Compound	Symmetry	Case	Theory	Calculated E_gap [eV]
Rb2NaAsCl6	Fm-3m	-	HSEsol	3.89
AlIn₄AuSe₈	P4̄2m	-	hybrid DFT (HSE06)	1.09
Zr2WAu	Fm-3m	-	DFT (r2SCAN)	0.00
ZnCu₂SiS₂Se₂	Fmm2	biaxially strained by -3% in the (001) plane, cell otherwise fixed	DFT (r2SCAN)	1.55